We ran r2SCAN on tetragonal SnPd7Si2 (I4/mmm, #139) and found that its calculated VBM–CBM gap is 0.0 eV.
When tetragonal ordered Mg0.75Zn0.25Te (I-42m, #121) is calculated with r2SCAN, the shear modulus μ is 16 GPa and the Young's modulus of elasticity is 41 GPa.
When monoclinic CrGdAs30Te16Se32 (Cm, #8) is calculated with r2SCAN+rVV10, the bulk modulus is 27 GPa.
We ran r2SCAN on cubic GaZnRh2 (Fm-3m, #225) and found that its ρ_calc is 10.61 g/cc, its energy relative to the most stable decomposition products is -15 meV atom⁻¹, its cohesive energy of the solid is 4.47 eV per atom and its density of states at the Fermi energy is 0.27 per eV per atom.